## AlF3 on the (211) surface of rhodium
detailed balance with unit sticking on r2SCAN+rVV10//rev-vdW-DF2 results
remark: the same calculation in rev-vdW-DF2 missed its lab check on binding energies; the slab's lower magnetic state isn't used
log10 of the desorption rate constant in s⁻¹ (200 °C): -7.1
log10 of the desorption rate constant in s⁻¹ (300 °C): -3.1
log10 of the desorption rate constant in s⁻¹ (400 °C): -0.4